Computed values

compound, space group, system, theory, magnetic moment [μB per atom]
thallium lithium manganese hydride Tl₂LiMnH₆, P3̄m1, under 4 GPa pressure, HSE06, 0.20
Cr-Pt compound CrPt₅, P4/mmm, -, optB86b-vdW, 0.08
RhCo2Ni8, C2/m, -, MS-B86bl, 0.91
sodium manganese chloride Na₃MnCl₅, I4/mcm, -, HSE06, 0.56
RuCo6Ag3, P3m1, "+3.6% uniaxial strain along [1-100], other dimensions held", PBEsol, 0.94
EuRh2, Fd-3m, -3.6% biaxial strain in the (001) plane, BEEF-vdW, 2.13
iron platinum nickel nitride Fe₂PtNiN, P4/mmm, under 10 GPa pressure, PBEsol, 1.18
copper aluminate (CuAl₂O₄), Fd3̄m, "ε_[001] = -0.5%, uniaxial", r2SCAN, 0.14
MnFe5Pd2, Pmmm, -, vdW-DF2, 2.23
Mn-Pd compound MnPd₅, Amm2, -, BEEF-vdW, 0.89
manganese ruthenium bromide MnRuBr₆, C2/m, (010) in-plane biaxial strain of -0.8%, LDA, 0.74
TiMoZrHfO₈, P222, "+1.6% strain along [010], no Poisson relaxation", r2SCAN, 0.17